DFT results

compound; space group; system; expt.; theory; remark; surface energy per unit area [J/m2]
NiSi2; Fm-3m; (110) surface, 9.5 Å film; -; GGA-PBE; doubtful: it includes the strain energy of another functional's geometry; 1.07
CuO(1 0 1); #131; 10.1 Å film; -; GGA-PBE; -; 0.79
FeB-type LaSi(0 0 1); #62; 8.9 Å film; -; SevenNet-l3i5 (machine-learned potential); -; 0.83
GeSiTh2(0 1 0); #26; 17.6 Å film; -; r²SCAN; -; 1.51
MoSi4W(1 1 0); #67; 3.9 Å film; -; DFT-LDA; doubtful: it includes the strain energy of another functional's geometry; 2.88
C3HfNbTa(0 1 0); #44; 9.0 Å film; -; PET-MAD-S 1.6 (machine-learned potential); -; 1.62
Ga3AlAs4; P3m1; (11-20) surface, 6.0 Å film; -; GGA-PBEsol; -; 0.68
AlO3Sc(11-20); #161; 7.7 Å film; -; GGA-PBEsol; doubtful: it includes the strain energy of another functional's geometry; 1.79
hcp Ni(0001); #194; 10.2 Å film; Ni (Fm-3m): mean surface energy 1.81 J/m² (solid-vapor, at the melting point); MEAM (force field); -; 1.60
zinc-blende BP(1 1 0); -; 14.4 Å film; -; r²SCAN; doubtful: it includes the strain energy of another functional's geometry; 2.10
theta-Al2O3(0 0 1); -; 16.4 Å film; Al2O3 (phase not stated): mean surface energy 0.905 J/m² (face); GGA-PBEsol; -; 1.68
Y2AlSi2; Immm; (100) surface, 6.1 Å film; -; r²SCAN; doubtful: it includes the strain energy of another functional's geometry; 1.50
VSe; P63/mmc; (11-20) surface, 7.3 Å film; -; PW91; "not the ground state; doubtful: it includes the strain energy of another functional's geometry"; 0.60
C14 Laves phase Fe2Ti(10-10); -; 4.0 Å film; -; DFT-LDA; -; 3.28
AlAs3Ga2(1 0 0); #119; 10.2 Å film; -; PET-MAD-S 1.6 (machine-learned potential); -; 0.73
ClFHNa(11-20); #160; 10.2 Å film; -; GGA-PBE; -; 0.12
GaLaSb2(1 1 0); #20; 8.5 Å film; -; PET-OMat-S (machine-learned potential); -; 0.74
FeB-type TiSi; Pnma; (001) surface, 9.9 Å film; -; rev-vdW-DF2; doubtful: it includes the strain energy of another functional's geometry; 2.69
TaMoN2; P-3m1; (10-10) surface, 9.9 Å film; -; GGA-PBEsol; -; 2.30
Ni2MnGa; I4/mmm; (100) surface, 7.5 Å film; -; DFT-LDA; doubtful: it includes the strain energy of another functional's geometry; 2.34
PtSi2Zr(0 1 0); #26; 13.8 Å film; -; r²SCAN; doubtful: it includes the strain energy of another functional's geometry; 2.45
Zn2SiO4; Pbam; (010) surface, 4.7 Å film; -; MACE-MPA-0 (machine-learned potential); -; 0.89
baddeleyite-type HfO2(0 1 0); -; 5.2 Å film; -; SevenNet-0+D3(BJ) (machine-learned potential); -; 2.74
Pb2SSe(11-20); #166; 6.4 Å film; -; PBE+rVV10L; doubtful: it includes the strain energy of another functional's geometry; 0.67